Computed values

| crystal | space group | system | method | unit cell dimension a [Å] | lattice constant c [Å] | mass density [g/cm³] | average nearest-neighbor distance ⟨d<sub>NN</sub>⟩ [Å] |
|---|---|---|---|---|---|---|---|
| Cs2FeBrF6 | I4/mmm | spins ferromagnetic | r2SCAN | 7.033 | 8.061 | 4.294 | 2.192 |